Computed values

Crystal & System & Theory & Remark & Result \\
\hline
amorphous In-Ga-Zn-O (In:Ga:Zn = 5:1:3) & O atom (bonded to 3 In at 2.06 to 2.10 Å), defect-free, quenched sample 4 & r2SCAN with semicore states & such values missed their lab check; a learned potential made the glass & quadrupole coupling C_Q of ¹⁷O 4.86 MHz \\
NH$_{3}$ attack on a Si(OSiH$_{3}$)$_{2}$(OH)-OSiH$_{3}$ cluster representing SiO$_{2}$ with Si–O bond rupture in aqueous medium & 3 further explicit waters, etchant at 1 mol/L, associative path & ωB97M-V/SMD//B3LYP-D4 & this method missed its lab check; the change with temperature is unreliable & Gibbs energy barrier at 80 °C (largest rise from the reactants or any minimum reached first) 127.7 kJ/mol; log10 of the Eyring rate per bond in s⁻¹ (80 °C, 1 mol/L of etchant) -6.0 \\
gaseous PtCl2(CO)2⁺ & doublet, cation of: dicarbonyldichloroplatinum & ωB97X-D3(BJ) & - & zero-point energy 0.536 eV; lowest harmonic wavenumber 70 cm-1; highest harmonic wavenumber 2378 cm-1 \\
uncharged aqueous species [Ru(SO$_{4}$)(OH)(H$_{2}$O)$_{4}$] & octahedral, doublet, ligand bound by 1 sulfuryl O; ligand, in any protonation state: sulfate & ωB97M-V/SMD//B3LYP-D4 with 12 explicit outer waters & - & total intrinsic atomic orbital charge on the outer waters 0.20 e \\
H_i defect in amorphous In-Ga-Zn oxide, cation ratio In:Ga:Zn = 1:4:1 & mean over sites & HSE06 + transition-state theory with r2SCAN prefactors & a learned potential made the glass; not checked against measurements; in r2SCAN it would probably ionise first at some sites & log10 of the lowest-barrier hop's rate per second (charge -1, H moves among the metals, at 100 °C) 1.0; log10 of the lowest-barrier hop's rate per second (charge -1, H moves among the metals, at 250 °C) 4.4; log10 of the lowest-barrier hop's rate per second (charge -1, H moves among the metals, at 400 °C) 6.3 \\
clean W(110) surface & Pt atom (in C8H13Pt; bonded to 4 C, and to 4 W of the surface) of reacted Pt(MeCp)Me3 (split into C8H13Pt (on W) and CH3 (on W)), coverage 0.88 per nm² & RPBE ΔSCF on r2SCAN+rVV10 geometries & not checked against measurements; other products may be lower; less sure for a transition metal in a compound & core-level Pt 4f7/2 binding-energy shift (relative to Pt bonded to 8 C in gaseous Pt(MeCp)Me3, after adding the adsorbate-free surface's work function) -1.59 eV \\
dissociation of BiH$_{2}$⁻ into BiH and H⁻ in the gas phase & - & ωB97M-V//ωB97X-D3(BJ) & not checked against measurements & dissociation energy at 0 K 2.69 eV \\
O_i defect in amorphous In-Ga-Zn oxide, cation ratio In:Ga:Zn = 3:1:1 & at a site where it rests at charge 0 as a peroxide ion, with O bonded to Zn at 1.97 Å, Ga at 2.04 Å, and O bonded to In at 2.09 Å, In at 2.19 Å & DD-PBE0 & a learned potential made the glass; not checked against measurements, and a related check on crystals missed; one site in one model & transition level below conduction band (0/-2) 0.70 eV; transition level above valence band (0/-2) 2.27 eV \\
third transition state in the aqueous oxidation of the Ge-Si bond of Ge(GeH3)(SiH3)(OH)-SiH3 (a cluster model of SiGe) by peracetic acid & 3 further explicit waters, etchant at 1 mol/L, multistep oxidation; at this point: Ge-O forms, Ge-Si breaks and O-O breaks & ωB97M-V/SMD//B3LYP-D4 & - & Ge-Si Wiberg bond order (bond to the leaving group) 0.72; intrinsic atomic orbital charge on the central Ge 0.23 e; intrinsic atomic orbital charge on the leaving Si 0.71 e; Ge-O Wiberg bond order (forming bond) 0.14 \\
the reaction NH3* → NH2* + H* on Mo(110) precovered with 12.5 CO per nm² & 1.12 nm² cell & r2SCAN+rVV10//rev-vdW-DF2 & the same calculation in rev-vdW-DF2 missed its lab check on clean surfaces' barriers; any barrier to entering the layer is left out & energy of the transition state relative to the gas-phase reactant -0.24 eV \\
dissociative ionization of gaseous SO$_{2}$Br$_{2}$ by electron impact to give rearranged SO$_{2}$Br⁺, neutral Br and 2 outgoing electrons & - & PBE0-D3(BJ)//ωB97X-D3(BJ) & not checked against measurements & thermochemical threshold energy at 0 K 11.84 eV \\
Si$_{3}$N$_{4}$ in non-crystalline form & reaction Si-N + H2 → Si-H + H-N of one molecule with one Si-N bond, at one 1.66 Å bond picked for a low transition state and for a low product, with the attacked Si bonded to 4 N, and the leaving N to 2 Si at an angle of 113° to the bond, at the transition state & r2SCAN+rVV10 & a learned potential made the glass; the attacked bond doesn't fully break & Bader charge of the attacked Si 3.07 e; Bader charge of the leaving N -2.12 e; Bader charge of the molecule's attacking H -0.44 e; Bader charge of the transferred H 0.32 e \\